Compound & System & Method & Remark & lg(k/s⁻¹) for the reaction starting from the adsorbed state, 250 °C \\
\hline
amorphous SiO2 film surface with an areal OH density of 4.1/nm² & reaction O-H* + Ru(chd)(CO)3 → O-Ru(CO)3(chd·H)* (Ru(chd)(CO)3 = tricarbonyl(1,3-cyclohexadiene)ruthenium) at a full inhibitor layer of butylphosphonic acid (bound by BuPO3H2 + OH* → PC4H10O3* + H2O; 3.4 per nm²), 1.45 nm² supercell, gas pressure 10 Pa & transition-state theory on ωB97M-V//r2SCAN+rVV10 & not checked against measurements; from a constrained structure, not a true saddle; one patch of a glass that a learned potential made; the slab has a lower form; with estimated vibrations & -36.9 \\